Simulation summary

At the DFT-PBEsol level, ScTiAuGa (space group P4mm) shows a Debye temperature derived from elastic moduli of 312.1 K.